First-principles data

monoclinic Bi<sub>2</sub>OSe<sub>2</sub> [C2/m], on the lattice of Bi2OS2; DD-r2SCANH; theoretical band gap 1.31 eV
cubic trisodium orthovanadate [P-43m]; vdW-DF (remark: without LO-TO splitting); highest zone-center phonon 775 cm⁻¹
trigonal Nb<sub>2</sub>YKCs<sub>2</sub>O<sub>8</sub> [P3m1]; LDA; theoretical band gap 4.29 eV
trigonal Mg<sub>2</sub>SrAsP [P3m1], 3 + 3 superlattice; PET-MAD-S 1.6 (machine-learned potential); formation energy -1.16 eV per atom
rhombohedral Ga<sub>3</sub>PO<sub>7</sub> [R3m]; r2SCAN (remark: doubtful); lattice thermal conductivity across the c axis at 300 K 7.736 W/(m K); lattice thermal conductivity along the c axis at 300 K 7.138 W/(m K); mean lattice thermal conductivity at 300 K with a single isotope of each element 7.568 W/(m K)
rhombohedral SnHg<sub>4</sub>Se<sub>3</sub>Te<sub>2</sub> [R3m]; PBEsol (remark: doubtful); density of states within about 0.2 eV of the Fermi level 0.313 states/eV per atom
cubic NiRuSc<sub>2</sub> [Fm-3m]; LDA; elastic constant C44 63.53 GPa; Poisson's ratio (Hill average) 0.322; longitudinal speed of sound in a polycrystal 5.824 km/s; transverse speed of sound in a polycrystal 2.982 km/s; elastic Debye temperature 403.3 K
orthorhombic PbSnCo [Ima2]; PBEsol; bulk modulus 102 GPa
Hf2PtH2 [I4/mmm]; r2SCAN; density 14.67 g/cm³; mean distance to the nearest neighbour 2.233 Å; lattice constant a 3.230 Å; lattice constant c 12.02 Å; mean distance from the Pt site to its 20 nearest neighbours 3.148 Å
rhombohedral Mo<sub>2</sub>BaK<sub>2</sub>O<sub>8</sub> [R-3m]; WC; volume 16.7 Å³ per atom
ScAlN2 [R-3m]; PBEsol on HSE06 bands with spin–orbit coupling; electron mobility at 300 K (mean over directions) 435.6 cm²/(V s); electron mobility at 300 K (in the basal plane) 484.7 cm²/(V s); electron mobility at 300 K (along c) 337.5 cm²/(V s); electron mobility at 300 K (in the strained plane, on average) 484.7 cm²/(V s); electron mobility at 300 K (normal to the strained plane) 337.5 cm²/(V s)
In5As4Sb [R3m]; PET-OMAD-S (machine-learned potential); shear modulus (Hill average) 23.01 GPa; Young's modulus (Hill average) 59.69 GPa; elastic constant C11 83.83 GPa; elastic constant C12 33.00 GPa; elastic constant C13 28.77 GPa; elastic constant C33 92.81 GPa
tetragonal CaRb<sub>2</sub>Cl<sub>2</sub>I<sub>2</sub> [I4/mmm], at 3 GPa; r2SCAN; theoretical smallest direct gap 4.691 eV
triclinic Pb<sub>2</sub>ZnBeP<sub>2</sub>As<sub>2</sub> [P1]; PBEsol; theoretical band gap 0.00 eV
TiO [P-62m], +3% biaxial strain in the (0001) plane; r2SCAN; density of states within about 0.2 eV of the Fermi level 0.124 states/eV per atom; energy relative to the unstrained cell 25.56 meV/atom; mean in-plane stress, positive in tension 12.80 GPa
Sn3H12GaN [R3m]; rVV10 (remark: without LO-TO splitting); highest zone-center phonon 1908 cm⁻¹
rhombohedral indium sesquitelluride [R-3c]; r2SCAN; density 6.204 g/cm³; mean distance to the nearest neighbour 2.928 Å; lattice constant a 7.494 Å; lattice constant c 20.22 Å; mean distance from the In site to its 6 nearest neighbours 2.998 Å; vs experiment: In2Te3 (F-43m): density = 5.798 g/cm³ (X-ray)
Al3PAsSb [C2221], at 4.5 GPa; PBEsol (remark: without LO-TO splitting); highest zone-center phonon 453 cm⁻¹
tetragonal FeCoSb [P4/nmm]; r2SCAN (remark: doubtful: two programs disagree under PBEsol); magnetic moment 1.52 μB per atom
rhombohedral ordered In<sub>0.4</sub>Ga<sub>0.4</sub>Al<sub>0.2</sub>N [R3m]; PBEsol; volume 12.8 Å³ per atom
monoclinic CdSnSeTe [Pm], on the lattice of SnZnSeTe; HSE06 (remark: doubtful); theoretical band gap 0.33 eV
BaZnO2 [P3121], -1% uniaxial strain along [1-100]; rigid-ion Morse (force field); energy relative to the unstrained cell 0.388 meV/atom; uniaxial stress, positive in tension -0.711 GPa
tetragonal Sn<sub>3</sub>AuNi<sub>4</sub> [P4/mmm]; PBEsol (remark: without LO-TO splitting); highest zone-center phonon 205 cm⁻¹
tetragonal VZn<sub>2</sub>AcN<sub>4</sub> [I-42m]; mBEEF (remark: doubtful: it includes the strain energy of another functional's geometry); formation energy -0.73 eV per atom
TiHf3Mo2C3 [P3m1], on the lattice of TiNb3Mo2C3; HSE06; density of states within about 0.2 eV of the Fermi level 0.538 states/eV per atom
monoclinic Fe<sub>3</sub>NiCo<sub>2</sub> [C2/m]; LDA (remark: doubtful: it includes the strain energy of another functional's geometry); formation energy 0.07 eV per atom
orthorhombic ordered Mg<sub>0.75</sub>Zn<sub>0.25</sub>O [Pmmm], -1.2% biaxial strain in the (001) plane; rigid-ion Morse (force field); volume 9.3 Å³ per atom
BaLaAl2Ge2 [P-3m1]; PBEsol; formation energy -0.60 eV per atom
monoclinic MoTiGe<sub>2</sub>Si<sub>2</sub> [C2]; PBEsol (remark: without LO-TO splitting); highest zone-center phonon 402 cm⁻¹
delafossite CoPdO<sub>2</sub> [R-3m]; PET-OMat-S (machine-learned potential); volume 10.5 Å³ per atom
rhombohedral AgSr<sub>2</sub>P [R-3m]; r2SCAN (remark: doubtful); hole mass (harmonic mean over directions) 2.925 m_e
cubic InCoIrSc [F-43m]; rev-vdW-DF2+SOC; density of states within about 0.2 eV of the Fermi level 0.407 states/eV per atom